rhombohedral Pb2ZnTeO6 (R3m) was studied in r2SCAN, where its ρ equals 8.96 g/cm^3, its E_compound − E_competing phases equals 36 meV atom⁻¹ and its cohesive energy per atom equals 3.94 eV per atom.

Bi2HgSe2Cl4 (C2/m) was studied in a fit to the RPA's screening (on r2SCAN's bands), where its inverse screening length equals 1.21 Å⁻¹.

Within r2SCAN+rVV10, MgCuZn (P63/mmc) is found to have a net spin moment of 0.00 μ_B/atom.

hexagonal BaPdHg intermetallic (P-6m2) was studied in r2SCAN, where its formation energy equals -0.62 eV per atom.